First-principles data

Crystal  Space group  Case  Theory  Remark  Formation energy [eV]  experimental value
tetragonal HfZrO₄ (HZO)  P4̄m2, #115  V_Zr⁰, pure-element reservoirs, 24-atom supercell  DFT-PBE  -  15.93  -
orthorhombic Sb₂Te₃ (antimony(III) telluride)  Pnma, #62  V_Te⁰ (site 3 of 3), supercell size: 40 atoms, chemical potential limit: Te-rich  r²SCAN+rVV10  doubtful: it includes the strain energy of another functional's geometry  1.30  -
Hf  Fm-3m  neutral Hf vacancy, 27-atom cell, from the pure elements  DFT-PBEsol  -  2.17  Hf (α (hcp), P63/mmc): vacancy formation energy = 2.45 eV
Hf3ZrO8  P2/m  neutral Hf vacancy (site 1 of 2), 24-atom cell, from the pure elements  PET-OMat-S (machine-learned potential)  -  16.97  -
Al3InPAs3  Pm  neutral P interstitial, 32-atom cell, from the pure elements  DFT (r2SCAN)  doubtful: it includes the strain energy of another functional's geometry  2.60  -
orthorhombic ScAlCS  Pmm2, #25  V_S⁰, pure-element reservoirs, 32-atom supercell  DFT (LDA)  doubtful: it includes the strain energy of another functional's geometry  4.60  -
tetragonal strontium calcium titanium oxide SrCaTi₂O₆  I4̄2m, #121  Liᵢ⁰, pure-element reservoirs, 40-atom supercell  PET-OMat-S (machine-learned potential)  -  0.35  -
SnPb4S3Te2  Cm  neutral Pb vacancy (site 1 of 4), 30-atom cell, from the pure elements  DFT (LDA)  -  1.58  -
TiSnS4  P3m1  neutral O interstitial, 24-atom cell, from the pure elements  PBE+D3(BJ)  -  -1.12  -
hexagonal KNi₂In₉ intermetallic  P6/mmm, #191  V_In⁰ (next to 8 In and 2 Ni), pure-element reservoirs, 24-atom supercell  DFT-PBEsol  -  0.58  -
tetragonal lutetium cadmium sulfide Lu₂CdS₄  I4₁/amd, #141  S_Cd⁰, pure-element reservoirs, 28-atom supercell  DFT-PBEsol  -  3.03  -
trigonal tellurium  -  Fᵢ⁰, pure-element reservoirs, 27-atom supercell  PET-MAD-S 1.6+D3(BJ) (machine-learned potential)  -  -1.72  -
GaAlN2  P3m1  neutral N vacancy (next to 4 Ga), 32-atom cell, from the pure elements  MACE-MPA-0 (machine-learned potential)  -  3.37  -
trigonal PtSeTe  P3m1, #156  V_Te⁰, pure-element reservoirs, 27-atom supercell  r²SCAN+D3(BJ)  -  2.34  -
hexagonal Ge₅Si  P6₃mc, #186  V_Ge⁰ (site 5 of 5), supercell size: 48 atoms, chemical potential limit: Ge-rich  DFT-PBE  -  2.20  -
cubic CoSbS (cobalt antimony sulfide)  P2₁3, #198  Sᵢ⁰, pure-element reservoirs, 24-atom supercell  DFT-PBEsol  doubtful: it includes the strain energy of another functional's geometry  2.53  -
hexagonal zirconium molybdenum sulfide ZrMoS₄  P6̄m2, #187  Mo_Zr⁰, pure-element reservoirs, 24-atom supercell  PBE+D3(BJ)  -  1.71  -
trigonal yttrium scandium nitride YSc₅N₆  P3̄m1, #164  V_N⁰ (site 2 of 3), pure-element reservoirs, 36-atom supercell  rev-vdW-DF2  doubtful: it includes the strain energy of another functional's geometry  3.51  -
hexagonal indium aluminum oxide InAlO₃  P6₃/mmc, #194  V_Al⁰, pure-element reservoirs, 30-atom supercell  PBE+D3(BJ)  doubtful: it includes the strain energy of another functional's geometry  11.94  -
tetragonal NbO₂ (niobium dioxide)  I4₁/a, #88  V_Nb⁰, supercell size: 24 atoms, chemical potential limit: O-rich  DFT-PBE  doubtful  -5.18  -
beta-germanium(IV) nitride  -  Cuᵢ⁰, supercell size: 28 atoms, chemical potential limit: Ge-rich  DFT (LDA)  -  3.25  -
WSSe  -  Se_S⁰ in a sheet, pure-element reservoirs, 36-atom supercell  PET-OMat-S (machine-learned potential)  -  0.37  -
diamond-cubic Ge  Fd-3m  neutral Ge interstitial, 32-atom cell, from the pure elements  GFN1-xTB (tight binding)  doubtful: it includes the strain energy of another functional's geometry  4.20  -
ZrGa2-type TiAl₂  -  V_Al⁰ (site 1 of 3), supercell size: 36 atoms, chemical potential limit: Ti-rich  PET-OMat-S (machine-learned potential)  -  0.98  -
HfZrSi2O8  I-4m2  neutral Si vacancy (site 1 of 2), 36-atom cell, from the pure elements  DFT-PBE  -  14.77  -
ZnSiO3  C2/m  neutral Zn vacancy, 30-atom cell, from the pure elements  PBEsol+D3  doubtful: it includes the strain energy of another functional's geometry  6.33  -
trigonal TiMoS₂Se₂  P3m1, #156  Moᵢ⁰, pure-element reservoirs, 24-atom supercell  rev-vdW-DF2  doubtful: it includes the strain energy of another functional's geometry  -1.05  -
monoclinic titanium hafnium molybdenum carbide Ti₂HfMoC₄  P2/m, #10  Hf_Mo⁰, pure-element reservoirs, 32-atom supercell  DFT (r2SCAN)  doubtful: it includes the strain energy of another functional's geometry  -2.01  -
τ-boride Zr₂Co₂₁B₆  -  V_Co⁰ (12-fold site), pure-element reservoirs, 29-atom supercell  DFT-PBE  -  1.16  -
rhombohedral RbBe₂BO₃F₂  R32, #155  V_F⁰, pure-element reservoirs, 36-atom supercell  SevenNet-0+D3(BJ) (machine-learned potential)  -  5.01  -
ZrTi3O8  Cm  neutral O interstitial, 36-atom cell, from the pure elements  r²SCAN+rVV10  doubtful: it includes the strain energy of another functional's geometry  0.89  -
ReSTe  I$\bar{4}$m2  neutral sulfur-on-rhenium antisite, 24-atom supercell, referenced to the pure elements  PET-OMat-S (machine-learned potential)  -  3.12  -